At the LC-ωPBE-D3(BJ)/SMD//B3LYP-D4 level, hydrolysis of the B-O bond in B(OH)2-OSi(OH)3 (a borosilicate glass cluster model) by water in aqueous solution (associative pathway in pure water, 3 extra explicit H2O) (remark: this method missed its lab check) shows a Gibbs energy barrier at 25 °C (largest rise from the reactants or any minimum reached first) of 50.3 kJ/mol and a log10 of the Eyring rate per bond in s⁻¹ (25 °C, in pure water) of 4.0. According to PBE0-D3(BJ)/SMD//B3LYP-D4, Si–Si bond cleavage in the silicon cluster model Si(OH)3-SiH3 by OH⁻ in the presence of N(CH3)4⁺ in aqueous solution (associative mechanism, 3 additional explicit waters, preformed etchant complex at 1 mol/L) (remark: this method missed its lab check) has a Gibbs energy barrier at 25 °C (largest rise from the reactants or any minimum reached first) of 58.1 kJ/mol and a log10 of the Eyring rate per bond in s⁻¹ (25 °C, 1 mol/L of preassociated etchant) of 2.6. According to ωB97M-V/C-PCM//B3LYP-D4, the oxidation of the Si-Ge bond in the SiGe cluster model Si(SiH3)2(OH)-GeH3 by aqueous peracetic acid (stepwise oxidative pathway, 1 M etchant, 3 added explicit waters) (remark: this method missed its lab check; ωB97M-V's barriers for Ge and SiGe are far above those from measured etch rates) has a Gibbs energy barrier at 25 °C (largest rise from the reactants or any minimum reached first) of 95.1 kJ/mol and a log10 of the Eyring rate per bond in s⁻¹ (25 °C, 1 mol/L of etchant) of -3.9. At the ωB97M-V/SMD//B3LYP-D4 level, the Si-Si bond-breaking attack of NH2O⁻(aq) on the SiH(SiH3)2-SiH3 cluster model of silicon (plus 3 explicit H2O, etchant conc. 1 M, proceeding associatively) (remark: this method missed its lab check) shows a Gibbs energy barrier at 25 °C (largest rise from the reactants or any minimum reached first) of 65.2 kJ/mol, a log10 of the Eyring rate per bond in s⁻¹ (25 °C, 1 mol/L of etchant) of 1.4 and a log10 of the second-order Eyring rate constant per bond in L mol⁻¹ s⁻¹ (25 °C, dilute limit) of 1.4. According to PBE0-D3(BJ)/SMD//B3LYP-D4, the aqueous reaction SiF3-N(SiH3)2 + H2PO4⁻ (Si–N scission, SiN_x cluster model) (plus 3 explicit H2O, etchant conc. 1 M, proceeding associatively) (remark: this method missed its lab check; another path, with a much lower barrier, may be taken instead; ωB97M-V's Si-N barriers are far below those from measured etch rates) has a Gibbs energy barrier at 25 °C (largest rise from the reactants or any minimum reached first) of 40.5 kJ/mol and a log10 of the Eyring rate per bond in s⁻¹ (25 °C, 1 mol/L of etchant) of 5.7. At the ωB97M-V/SMD//B3LYP-D4 level, the aqueous GeF3-SnH3 + F⁻ reaction (Ge–Sn cleavage, GeSn cluster model) (3 additional explicit H₂O, etchant at 1 mol L⁻¹, alternative pathway (associative) rather than the lowest found) (remark: this method missed its lab check; rough, as a constrained structure stands in for a saddle) shows a Gibbs energy barrier at 25 °C (largest rise from the reactants or any minimum reached first) of 121.0 kJ/mol. According to r²SCAN-D4/SMD//B3LYP-D4, the breaking of the Si–N bond by aqueous HF in a Si(OSiH3)2(NH2)-NHSiH3 cluster representing silicon oxynitride (3 additional explicit H₂O, etchant at 1 mol L⁻¹, alternative pathway (associative) rather than the lowest found) (remark: this method missed its lab check; ωB97M-V's Si-N barriers are far below those from measured etch rates) has a Gibbs energy barrier at 25 °C (largest rise from the reactants or any minimum reached first) of 65.3 kJ/mol. According to LC-ωPBE-D3(BJ)/SMD//B3LYP-D4, aqueous-phase oxidation of the germanium–hydrogen bond of Ge(GeH3)2F-H, a cluster representing germanium, by peroxyacetic acid (stepwise oxidative pathway, 1 M etchant, 3 added explicit waters) (remark: this method missed its lab check; B3LYP-D4 and ωB97M-V disagree, so the saddle may be misplaced; ωB97M-V's barriers for Ge and SiGe are far above those from measured etch rates) has a Gibbs energy barrier at 25 °C (largest rise from the reactants or any minimum reached first) of 147.1 kJ/mol and a log10 of the Eyring rate per bond in s⁻¹ (25 °C, 1 mol/L of etchant) of -13.0.